DFT results

DFT (r2SCAN) predicts that MgIrB (P6222) has a density ρ of 9.99 g/cc, a decomposition energy ΔE_d (compound minus competing phases) of -1 meV/atom, a cohesive energy E_c of 5.50 eV per atom and an electronic density of states at the Fermi level N(E_F) of 0.24 per eV per atom.

DFT (r2SCAN) predicts that TiW₂₃Rh₄₈ (Pm) has a density ρ of 14.89 g/cc, a decomposition energy ΔE_d (compound minus competing phases) of 3 meV/atom, a cohesive energy E_c of 6.52 eV per atom and an electronic density of states at the Fermi level N(E_F) of 0.39 per eV per atom.

r2SCAN+D4 gives Sb4Se3 (R-3m) a density ρ of 5.98 g/cc, a decomposition energy ΔE_d (compound minus competing phases) of 24 meV/atom and an electronic density of states at the Fermi level N(E_F) of 0.02 per eV per atom.

DFT (r2SCAN) gives RuIr₈As₂₃ (Pm) a density ρ of 9.04 g/cc, a decomposition energy ΔE_d (compound minus competing phases) of 106 meV/atom and a cohesive energy E_c of 4.44 eV per atom.